Calculated properties

non-crystalline Se₇₃Ge₂₇ was studied in r2SCAN (remark: a learned potential made the glass), where its static dielectric constant equals 7.71.
non-crystalline Se₅₁Sb₄₃S₆ was studied in r2SCAN (remark: a learned potential made the glass), where its static dielectric constant equals 26.5.
a-Ni₅₇Co₂₇B₁₆ was studied in r2SCAN (remark: a learned potential made the glass), where its volumetric mass density equals 8.525 g/cm3, its mean coordination number equals 12.2, its mean bond distance equals 2.404 angstrom and its formation energy equals 0.0166 eV/atom.
non-crystalline Al₀.₈₂La₀.₁Y₀.₀₈O₁.₃₅N₀.₁ was studied in r2SCAN (remark: a learned potential made the glass), where its static dielectric constant equals 11.3.